Computed values

The (100) surface of Ru2Co3 in C2/m (3.6 Å film) was studied in GGA-PBEsol, where its surface energy per unit area equals 3.19 J m⁻².
The (010) surface of Sr2CaAu in Pnma (10.3 Å film) was studied in PET-OMAD-S (machine-learned potential), where its surface energy per unit area equals 0.32 J m⁻².
a (10-10)-oriented Nb3W2Mo4 surface in P-3m1 (3.9 Å film) was studied in GGA-PBEsol, where its surface energy per unit area equals 3.26 J m⁻².
Within SevenNet-0 (machine-learned potential), a (100)-oriented Pb4GeSe5 surface in I4 (9.5 Å film) is found to have a surface energy per unit area of 0.18 J m⁻².
a (001)-oriented beta-osmium tetraphosphide surface in P-1 (11.7 Å film) was studied in optB88-vdW (remark: doubtful: it includes the strain energy of another functional's geometry), where its surface energy per unit area equals 1.86 J m⁻².
Within HSE, a (110)-oriented dimolybdenum carbide surface in Pbcn (3.7 Å film) (remark: doubtful: it includes the strain energy of another functional's geometry) is found to have a surface energy per unit area of 3.06 J m⁻².
Within r2SCAN+rVV10, the (101) surface of YZr4Ru5 in P4/mmm (9.6 Å film) is found to have a surface energy per unit area of 2.78 J m⁻².
Within PET-OMat-S (machine-learned potential), a (110)-oriented RhNi4 surface in I4/m (11.9 Å film) is found to have a surface energy per unit area of 2.37 J m⁻².
The (11-20) surface of GdPtP in P-6m2 (8.2 Å film) was studied in SevenNet-l3i5 (machine-learned potential), where its surface energy per unit area equals 1.17 J m⁻².
a (10-11)-oriented La4ZnAl2 surface in R-3m (8.9 Å film) was studied in HSE (remark: doubtful: it includes the strain energy of another functional's geometry), where its surface energy per unit area equals 0.95 J m⁻².
The (110) surface of Rh4NiIn5 in P4/mmm (8.8 Å film) was studied in LDA (remark: doubtful: it includes the strain energy of another functional's geometry), where its surface energy per unit area equals 1.52 J m⁻².
The (101) surface of Zr4GaSi in P4/mcc (4.1 Å film) was studied in HSE (remark: doubtful: it includes the strain energy of another functional's geometry), where its surface energy per unit area equals 2.00 J m⁻².
a (10-10)-oriented GdAgSi surface in P-62m (12.1 Å film) was studied in MACE-MPA-0 (machine-learned potential), where its surface energy per unit area equals 1.41 J m⁻².
Within LDA, a (001)-oriented InSn2 surface in I4/mmm (22.1 Å film) (remark: doubtful: it includes the strain energy of another functional's geometry) is found to have a surface energy per unit area of 0.53 J m⁻².
Within GGA-PBEsol, a (11-20)-oriented Ir2PdNi surface in R-3m (6.7 Å film) is found to have a surface energy per unit area of 2.77 J m⁻².
Within SevenNet-l3i5 (machine-learned potential), a (10-10)-oriented GdLa2O3 surface in P-3m1 (9.2 Å film) is found to have a surface energy per unit area of 0.61 J m⁻².